Calculated properties

According to r²SCAN, tetragonal YZr₄Co₅ in P4/mmm, tetragonal has a mean Y Bader volume of 15.6 Å^3, a mean Zr Bader volume of 14.4 Å^3 and a mean Co Bader volume of 19.5 Å^3. According to r²SCAN, Ca5Zr3F22 in P21212 has a mean Ca Bader volume of 11.5 Å^3, a mean Zr Bader volume of 9.2 Å^3 and a mean F Bader volume of 12.7 Å^3. According to r²SCAN+rVV10, monoclinic MgSiSe₃ in P2₁/c, monoclinic has a mean Mg Bader volume of 7.0 Å^3, a mean Si Bader volume of 8.2 Å^3 and a mean Se Bader volume of 37.4 Å^3. According to r²SCAN, tetragonal ZrTa₂Pd₉ in I4/mmm, tetragonal has a mean Zr Bader volume of 12.6 Å^3, a mean Ta Bader volume of 13.1 Å^3 and a mean Pd Bader volume of 16.3 Å^3.